Computed values

* diamond-cubic Ge [Fd-3m], N on Ge's site next to a vacancy of Ge, at the measured lattice, charge -3, atom: Ge with 5 Ge at 2.49 to 3.21 Å, 2.0 Å from the defect: DFT (r2SCAN) Bader charge of Ge (ground state) 0.07 e, change in the Bader charge of Ge (from the perfect crystal) 0.07 e